DFT results

Calculations on NaAgCd2In2S6 (#7) (superlattice with 2/2 periodicity) with DFT-PBEsol yield a reciprocal of the direction-averaged inverse hole effective mass of 0.690 m_0.

Calculations on BaSrCaSnO (#47) (superlattice with 3/3 periodicity) with DFT-PBEsol yield an average volume per atom of 26.8 Å³/atom.